DFT-PBEsol predicts that trigonal B1 Cs1 Mo2 O8 (space group No. 164) (remark: doubtful) has a hole effective mass (harmonic mean over directions) of 2.193 m₀.

DFT-PBEsol predicts that hexagonal C2 Si1 Zr1 (space group No. 186) (remark: doubtful) has an average high-frequency dielectric constant of 14.60 and a long-wavelength index of refraction (isotropic average) of 3.820.